NbVC [P3m1, #156] by r²SCAN => elongation of the equilibrium morphology 1, flatness of the minimum-surface-energy crystal shape 1.07, Wulff area fraction of the main facet family 65 %, average surface energy of the equilibrium crystal shape 2.57 J m-2, E_f of a 5 nm nanoparticle -0.238 eV/atom, ECS sphericity 0.89
CaYRh2 [P4/mmm] by r2SCAN+rVV10 => elongation of the equilibrium morphology 1, flatness of the minimum-surface-energy crystal shape 1.017, average surface energy of the equilibrium crystal shape 1.54 J m-2, E_f of a 5 nm nanoparticle -0.374 eV/atom, ECS sphericity 0.97
Ba3Nb2O7 [I4/mmm, #139] by r²SCAN => elongation of the equilibrium morphology 1, flatness of the minimum-surface-energy crystal shape 2.04, Wulff area fraction of the main facet family 50 %, average surface energy of the equilibrium crystal shape 0.84 J m-2, E_f of a 5 nm nanoparticle -2.953 eV/atom, ECS sphericity 0.83
HfZr2N [Cmc21] by r²SCAN => elongation of the equilibrium morphology 1.03, flatness of the minimum-surface-energy crystal shape 1.11, Wulff area fraction of the main facet family 34.9 %, average surface energy of the equilibrium crystal shape 2.04 J m-2, E_f of a 5 nm nanoparticle -0.741 eV/atom, ECS sphericity 0.95
ZnSc2O4 spinel by r2SCAN+rVV10 => elongation of the equilibrium morphology 1, flatness of the minimum-surface-energy crystal shape 1, Wulff area fraction of the main facet family 40 %, average surface energy of the equilibrium crystal shape 1.59 J m-2, E_f of a 5 nm nanoparticle -3.083 eV/atom, ECS sphericity 0.949
CoPd2 [Immm, #71] by r²SCAN => elongation of the equilibrium morphology 1.01, flatness of the minimum-surface-energy crystal shape 1.07, average surface energy of the equilibrium crystal shape 1.62 J m-2, E_f of a 5 nm nanoparticle 0.190 eV/atom, ECS sphericity 0.92
Mg7NiO8 [P4/mmm] by r²SCAN => elongation of the equilibrium morphology 1, flatness of the minimum-surface-energy crystal shape 1.036, Wulff area fraction of the main facet family 66 %, average surface energy of the equilibrium crystal shape 1.09 J m-2, E_f of a 5 nm nanoparticle -2.660 eV/atom, ECS sphericity 0.81
cuprite (Cu2O) by r2SCAN+U (remark: with most of the surface rearranged) => elongation of the equilibrium morphology 1, flatness of the minimum-surface-energy crystal shape 1, average surface energy of the equilibrium crystal shape 0.84 J m-2, E_f of a 5 nm nanoparticle -0.489 eV/atom, ECS sphericity 0.949
TiFeNi6 [P4/mmm, #123] by r²SCAN => elongation of the equilibrium morphology 1, flatness of the minimum-surface-energy crystal shape 1, average surface energy of the equilibrium crystal shape 2.46 J m-2, E_f of a 5 nm nanoparticle -0.043 eV/atom, ECS sphericity 0.94
Zr3Bi [I-4] by r²SCAN => elongation of the equilibrium morphology 1, flatness of the minimum-surface-energy crystal shape 1.024, Wulff area fraction of the main facet family 31 %, average surface energy of the equilibrium crystal shape 1.33 J m-2, E_f of a 5 nm nanoparticle -0.073 eV/atom, ECS sphericity 0.96
Ta3Nb5 [P4/mmm] by r²SCAN => elongation of the equilibrium morphology 1, flatness of the minimum-surface-energy crystal shape 1, average surface energy of the equilibrium crystal shape 2.405 J m-2, E_f of a 5 nm nanoparticle 0.344 eV/atom, ECS sphericity 0.95
V2Ru [I4/mmm, #139] by r2SCAN+rVV10 => elongation of the equilibrium morphology 1, flatness of the minimum-surface-energy crystal shape 1, average surface energy of the equilibrium crystal shape 3.47 J m-2, E_f of a 5 nm nanoparticle -0.024 eV/atom, ECS sphericity 0.97
Pt2In3 [P-3m1] by r2SCAN+rVV10 => elongation of the equilibrium morphology 1.08, flatness of the minimum-surface-energy crystal shape 1, Wulff area fraction of the main facet family 49 %, average surface energy of the equilibrium crystal shape 1.187 J m-2, E_f of a 5 nm nanoparticle -0.402 eV/atom, ECS sphericity 0.93
Y3SiS2 [Immm] by r²SCAN => elongation of the equilibrium morphology 1.03, flatness of the minimum-surface-energy crystal shape 1.03, average surface energy of the equilibrium crystal shape 0.774 J m-2, E_f of a 5 nm nanoparticle -1.720 eV/atom, ECS sphericity 0.82
Ni3CuGa [Pnma, #62] by r²SCAN => elongation of the equilibrium morphology 1.01, flatness of the minimum-surface-energy crystal shape 1.01, average surface energy of the equilibrium crystal shape 1.894 J m-2, E_f of a 5 nm nanoparticle -0.021 eV/atom, ECS sphericity 0.92
YScIn [P6_3/mmc, #194] by r2SCAN+rVV10 => elongation of the equilibrium morphology 1, flatness of the minimum-surface-energy crystal shape 1.02, Wulff area fraction of the main facet family 42 %, average surface energy of the equilibrium crystal shape 1.27 J m-2, E_f of a 5 nm nanoparticle -0.234 eV/atom, ECS sphericity 0.95
Nb3Te2 [I4/mmm, #139] by r2SCAN+rVV10 => elongation of the equilibrium morphology 1, flatness of the minimum-surface-energy crystal shape 3.75, Wulff area fraction of the main facet family 64 %, average surface energy of the equilibrium crystal shape 0.51 J m-2, E_f of a 5 nm nanoparticle -0.298 eV/atom, ECS sphericity 0.71
BaIrO5 [P-1, #2] by r²SCAN (remark: with most of the surface rearranged) => elongation of the equilibrium morphology 1.1, flatness of the minimum-surface-energy crystal shape 1.35, Wulff area fraction of the main facet family 34 %, average surface energy of the equilibrium crystal shape 0.26 J m-2, E_f of a 5 nm nanoparticle -1.263 eV/atom
Y2Ir3Si4 [Cmce, #64] by r²SCAN => elongation of the equilibrium morphology 1.04, flatness of the minimum-surface-energy crystal shape 1.1, Wulff area fraction of the main facet family 27 %, average surface energy of the equilibrium crystal shape 1.616 J m-2, E_f of a 5 nm nanoparticle -0.794 eV/atom, ECS sphericity 0.97
θ-CuAl2 [I4/mcm, #140] by r²SCAN => elongation of the equilibrium morphology 1.03, flatness of the minimum-surface-energy crystal shape 1, Wulff area fraction of the main facet family 30 %, average surface energy of the equilibrium crystal shape 1.25 J m-2, E_f of a 5 nm nanoparticle -0.020 eV/atom, ECS sphericity 0.97
RuIrO4 [Cmmm, #65] by r²SCAN => elongation of the equilibrium morphology 1, flatness of the minimum-surface-energy crystal shape 1.039, Wulff area fraction of the main facet family 50 %, average surface energy of the equilibrium crystal shape 1.72 J m-2, E_f of a 5 nm nanoparticle -0.932 eV/atom, ECS sphericity 0.91
Ag2ZnSnS4 [I-42m, #121] by r2SCAN+rVV10 => elongation of the equilibrium morphology 1, flatness of the minimum-surface-energy crystal shape 1.15, average surface energy of the equilibrium crystal shape 0.61 J m-2, E_f of a 5 nm nanoparticle -0.359 eV/atom, ECS sphericity 0.96, {001} Wulff area fraction 17.2 %
Zr2TiN [Immm, #71] by r²SCAN => elongation of the equilibrium morphology 1.05, flatness of the minimum-surface-energy crystal shape 1.12, Wulff area fraction of the main facet family 40.6 %, average surface energy of the equilibrium crystal shape 1.96 J m-2, E_f of a 5 nm nanoparticle -0.767 eV/atom, ECS sphericity 0.91
Si2Te [Cmcm, #63] by optB86b-vdW => elongation of the equilibrium morphology 1.21, flatness of the minimum-surface-energy crystal shape 2.971, Wulff area fraction of the main facet family 63 %, average surface energy of the equilibrium crystal shape 0.39 J m-2, E_f of a 5 nm nanoparticle 0.139 eV/atom, ECS sphericity 0.72